Computed values

| compound | symmetry | system | functional | remark | result |
|---|---|---|---|---|---|
| HfCp2Cl2 adsorbed on amorphous SiO2 with 4.1 F per nm² | - | undissociated, 0.69 molecules/nm² | r2SCAN+rVV10 | one small patch, and a learned potential made the glass; the surface is metastable, as it has a lower form | shortest adsorbate-surface Cl(ads)···Si(surf) contact (non-bonded) 3.53 Å; largest change in Hf–Cl bond distance upon adsorption 0.021 Å; largest change in Hf–C bond distance upon adsorption -0.019 Å; largest change in C-C bond length on adsorption -0.010 Å |
| CoN | F-43m | - | rev-vdW-DF2 | not checked against measurements; has imaginary modes | Δ_fH at T = 298 K, harmonic, referenced to Co(s) + N2(g) at p(N2) = 1 bar -0.004 eV per atom |